DFT results

Electron carriers in lithium tetrachlorogallate in P2_1/c was studied in HSE06 with spin–orbit coupling, where its 900 K Seebeck coefficient when doped to 1e+18 carriers per cubic centimeter equals -580 uV/K, its 900 K Seebeck coefficient when doped to 1e+19 carriers per cubic centimeter equals -382 uV/K, its 900 K Seebeck coefficient when doped to 1e+20 carriers per cubic centimeter equals -194 uV/K and its 900 K Seebeck coefficient when doped to 1e+21 carriers per cubic centimeter equals -61 uV/K.
Within r²SCAN with spin–orbit coupling, electrons in KScO2 in R-3m is found to have a 900 K Seebeck coefficient when doped to 1e+18 carriers per cubic centimeter of -717 uV/K, a 900 K Seebeck coefficient when doped to 1e+19 carriers per cubic centimeter of -519 uV/K, a 900 K Seebeck coefficient when doped to 1e+20 carriers per cubic centimeter of -323 uV/K and a 900 K Seebeck coefficient when doped to 1e+21 carriers per cubic centimeter of -143 uV/K.
Holes in La2OC2N4 in C2/c was studied in HSE06 with spin–orbit coupling, where its 900 K Seebeck coefficient when doped to 1e+18 carriers per cubic centimeter equals 797 uV/K, its 900 K Seebeck coefficient when doped to 1e+19 carriers per cubic centimeter equals 598 uV/K, its 900 K Seebeck coefficient when doped to 1e+20 carriers per cubic centimeter equals 400 uV/K and its 900 K Seebeck coefficient when doped to 1e+21 carriers per cubic centimeter equals 204 uV/K.
Within r²SCAN with spin–orbit coupling, electrons in La6BO6N3 in Cmcm is found to have a 900 K Seebeck coefficient when doped to 1e+18 carriers per cubic centimeter of -590 uV/K, a 900 K Seebeck coefficient when doped to 1e+19 carriers per cubic centimeter of -393 uV/K and a 900 K Seebeck coefficient when doped to 1e+20 carriers per cubic centimeter of -198 uV/K.
Within HSE06 with spin–orbit coupling, holes in barium triflate in C2/c (remark: The holes are so heavy that they may hop rather than move in bands, which the calculation assumes) is found to have a 900 K Seebeck coefficient when doped to 1e+18 carriers per cubic centimeter of 822 uV/K, a 900 K Seebeck coefficient when doped to 1e+19 carriers per cubic centimeter of 623 uV/K, a 900 K Seebeck coefficient when doped to 1e+20 carriers per cubic centimeter of 424 uV/K and a 900 K Seebeck coefficient when doped to 1e+21 carriers per cubic centimeter of 224 uV/K.
Within HSE06 with spin–orbit coupling, electron carriers in thenardite-type cadmium orthosilicate is found to have a 900 K Seebeck coefficient when doped to 1e+18 carriers per cubic centimeter of -494 uV/K, a 900 K Seebeck coefficient when doped to 1e+19 carriers per cubic centimeter of -298 uV/K and a 900 K Seebeck coefficient when doped to 1e+20 carriers per cubic centimeter of -125 uV/K.
Within HSE06 with spin–orbit coupling, electron carriers in strontium peroxide in C2/c is found to have a 900 K Seebeck coefficient when doped to 1e+18 carriers per cubic centimeter of -791 uV/K, a 900 K Seebeck coefficient when doped to 1e+19 carriers per cubic centimeter of -593 uV/K, a 900 K Seebeck coefficient when doped to 1e+20 carriers per cubic centimeter of -397 uV/K and a 900 K Seebeck coefficient when doped to 1e+21 carriers per cubic centimeter of -215 uV/K.
Electrons in Mg3PN in P4/mbm was studied in r²SCAN with spin–orbit coupling, where its 900 K Seebeck coefficient when doped to 1e+18 carriers per cubic centimeter equals -596 uV/K, its 900 K Seebeck coefficient when doped to 1e+19 carriers per cubic centimeter equals -400 uV/K, its 900 K Seebeck coefficient when doped to 1e+20 carriers per cubic centimeter equals -216 uV/K and its 900 K Seebeck coefficient when doped to 1e+21 carriers per cubic centimeter equals -90 uV/K.